| Formula | Space group | Case | Method | Result |
|---|---|---|---|---|
| ordered Zn0.25Hg0.75Se | P-43m | - | DFT (PBEsol) | Voigt–Reuss–Hill shear modulus 16.72 GPa; Young's modulus (Voigt–Reuss–Hill average) 45.52 GPa; elastic stiffness constant C11 66.92 GPa; elastic stiffness constant C12 48.26 GPa; elastic stiffness constant C44 24.71 GPa; Poisson's ratio (Hill) 0.361 |
| ordered Ta0.25Nb0.75P | Pmm2 | +2.4% biaxial strain in the (010) plane | r2SCAN meta-GGA | unit cell dimension a 3.411 angstrom; b-axis length 3.276 angstrom; c 11.70 angstrom; mass density 7.411 g/cm3; nearest-neighbor distance averaged over all atoms 2.555 angstrom; minimum first-shell distance around Ta 2.545 angstrom |